DFT results

Within RPBE//rev-vdW-DF2, the decomposition of surface-bound SiHCl2 to surface-bound SiCl2 and hydrogen adatom on Rh(211) (remark: the saddle is mainly another motion than the bond's breaking) is found to have a forward barrier E_a,fwd, referenced to the adsorbed reactant of 0.31 eV. Within optB88-vdW//rev-vdW-DF2, the reaction SiBrCl2* → SiCl2* + Br* on Si-terminated NbSi2(10-12) (remark: the same calculation in rev-vdW-DF2 missed its lab check) is found to have a forward barrier E_a,fwd, referenced to the adsorbed reactant of 0.16 eV. Within r²SCAN+rVV10//rev-vdW-DF2, the elementary step SiCl3F* → SiCl2F* + Cl* on the Si-terminated (011) surface of MnP-type RhSi (axes b < a < c) (remark: the same calculation in rev-vdW-DF2 missed its lab check; further bonds break past the saddle) is found to have a forward barrier E_a,fwd, referenced to the adsorbed reactant of 0.87 eV and an apparent activation energy relative to the gas-phase reactant of 0.38 eV. Within rev-vdW-DF2, the decomposition of surface-bound MoCl4 to surface-bound MoCl3 and Cl on Mo(110) with 6.2 coadsorbed O atoms per nm² (surface cell area 1.12 nm²) (remark: this method missed its lab check on clean surfaces' barriers; the layer rearranges into a higher form than its reference, and a lower one may exist; it may split as it lands) is found to have a forward barrier E_a,fwd, referenced to the adsorbed reactant of 0.42 eV. the reaction Ni(PF3)3* → Ni(PF3)2* + PF3* on Si-terminated NiSi2(111) was studied in RPBE//rev-vdW-DF2 (remark: the saddle has no imaginary mode on a rigid slab), where its forward barrier E_a,fwd, referenced to the adsorbed reactant equals 0.19 eV. the reaction Al(CH3CH(CH2)CH3)F* → AlF* + CH3CH(CH2)CH3* on Al-terminated Al3Ti(110) was studied in RPBE//rev-vdW-DF2 (remark: the top lies below the separated reactants or products), where its forward barrier E_a,fwd, referenced to the adsorbed reactant equals 0.51 eV. Within rev-vdW-DF2, the reaction Sc(MeCp)* → Sc(cyclo[C(CH2)CHCHCHCH])* + H* on Al/Sc-terminated Al3Sc(111) (remark: this method missed its lab check; the barrier may be too low, as DFT didn't follow the whole path) is found to have a forward barrier E_a,fwd, referenced to the adsorbed reactant of 1.00 eV. Within RPBE//rev-vdW-DF2, the decomposition of surface-bound CH3C(CH2)(CH3)NH2 to surface-bound CH3C(CH)(CH3)NH2 and hydrogen adatom on Ni(111) is found to have a forward barrier E_a,fwd, referenced to the adsorbed reactant of 0.50 eV.